1. Ga2PSb (space group P-4m2), +0.5% biaxial strain in the (001) plane: PBE+D4 energy relative to the unstrained cell 0.403 meV/atom, mean in-plane stress, positive in tension 0.497 GPa